Calculated properties

crystal	system	method	remark	result
Ga2O3 in the amorphous phase	Ga atom (neighbours O at 1.84, 1.85, 1.85 and 1.91 Å; nearest metal Ga at 2.91 Å; 6.9 Å from the defect) at an O vacancy holding one H (charge 0; as H on metal; the missing O was bonded to 3 Ga; nearest metals Ga at 1.8 Å, Ga at 1.8 Å, Ga at 1.9 Å, Ga at 3.1 Å and Ga at 3.7 Å)	LAK on r2SCAN geometries	not checked against measurements; a learned potential made the glass; the isotropic part lacks core polarization; this form is never the stable one in HSE06	⁶⁹Ga isotropic hyperfine coupling constant 54.4 MHz; smallest-magnitude principal value of the ⁶⁹Ga hyperfine tensor 51.4 MHz; ⁶⁹Ga hyperfine principal value (intermediate in magnitude) 51.6 MHz; principal ⁶⁹Ga HFCC (largest in magnitude) 60.2 MHz
monoclinic hafnium oxide	P incorporated on the Hf sublattice, spin-polarized, total moment 0 μB at charge state +1 and 1 μB at charge state 0, not the lowest-energy structure but a metastable one at charge state +1	HISS	one charge is never the lowest (negative U); the carrier changes its orbital on the way; one vibration describes it poorly; the host also self-traps holes; such barriers missed their lab check, and real ones can be far lower	classical barrier for hole capture at charge state 0 (configuration-coordinate diagram) 0.28 eV
the aqueous reaction HCl + In(OH)2(OInF2(H2O))(H2O) → InF2Cl(H2O) + In(OH)3(H2O)	undissociated molecules at 1 mol/L in pure water, no explicit solvent	LC-ωPBE-D3(BJ)/SMD//B3LYP-D4	checked against only a few measurements	ΔrG(25 °C) -35.0 kJ/mol
Ge substituting for one Rh atom at a depth of 2.3 Å in Al/Rh-terminated RhAl(110)	-	RPBE on rescaled rev-vdW-DF2 geometries	the same calculation in rev-vdW-DF2 missed its lab check on pure metals; metastable, as a structure with a displaced host atom lies lower	Ge-for-Rh substitution energy vs. solid germanium and rhodium 2.82 eV; energy change on moving the impurity to this site from an equivalent site 4.3 Å below the surface -0.78 eV
CO2 on the (101) face of low-cristobalite SiO2 bearing 4.9 single silanol groups per nm²	intact molecule, surface coverage 0.61 nm^-2	r2SCAN+rVV10	-	distortion energy of the surface on adsorption 0.08 eV; energy cost of distorting the adsorbate from its free geometry to its adsorbed geometry 0.00 eV; interaction energy between the distorted adsorbate and distorted surface -0.40 eV; E_ads,nl (nonlocal dispersion part of the adsorption energy) -0.10 eV; ΔE_ZPE on adsorption 0.03 eV; highest harmonic wavenumber of the adsorbate 2414 cm-1
vacancy-compensated Mg-doped Pca2₁ ZrO2, Mg on 3.12% of cation sites and vacancies on 1.56% of O sites	(001) film, +1% biaxial strain, Zr31MgO63 SQS cell, homogeneous polarization switching via the tetragonal phase	HSE06 on r2SCAN+rVV10 geometries	-	calculated bandgap energy (at the transition state) 5.50 eV
elementary step SiCl* → Cl* + Si* on the (100) surface of CoSi terminated by both Co and Si	-	rev-vdW-DF2	this method missed its lab check	Ea from the adsorbed reactant 0.09 eV
aqueous conversion of [Sc(C2H6O7P2)(H2O)5]⁺ (capped trigonal prismatic, singlet, ligand bound by 2 phosphoryl O, protonated at alcohol O and phosphoryl O ×2) to [Sc(C2H6O7P2)(H2O)6]⁺ (square antiprismatic, singlet, ligand bound by 2 phosphoryl O, protonated at alcohol O and phosphoryl O ×2)	balanced by liquid water; ligand, in any protonation state: 1-hydroxyethane-1,1-diphosphonate	LC-ωPBE-D3(BJ)/SMD//B3LYP-D4 with no outer waters	not checked against measurements	Gibbs energy change under standard-state conditions at 25 °C 11.4 kJ/mol
single Y atom on freestanding graphene containing a V6 pore (one missing hexagon)	-	r2SCAN+rVV10	not checked against measurements; the atom falls into the opening, which then holds it; leaving the opening costs more	trans-sheet penetration energy barrier measured from the as-landed position 0.00 eV
EtNH2 adsorbed on bare RuAl(110)	coverage 1.00 per nm², intact	r2SCAN+rVV10	this method missed its lab check	adsorption energy E_ads (negative = exothermic) -1.48 eV
H-passivated Si(111)	reaction SnCl4(g) + H* → SnCl3* + HCl(g) (exchange with a surface group; the two bonds swap partners) at a surface Si atom, 1.15 nm² supercell	HSE06-D3(BJ)//r2SCAN+rVV10	not checked against measurements; other bonds change too	reaction energy from separated reactants to separated products -0.54 eV; net energy change for adsorption plus surface reaction, starting from separated reactants and excluding product desorption -0.82 eV; energy required to desorb the gaseous product 0.28 eV
MgCp2 adsorbed on TiN(111), with a full layer of O in the places of the next N, and H on one O in three	intact molecule, surface coverage 1.08 nm^-2	r2SCAN+rVV10	an idealized termination	net atoms-in-molecules (Bader) charge on the adsorbate 0.02 e; Φ(with adsorbate) − Φ(without adsorbate) 0.13 eV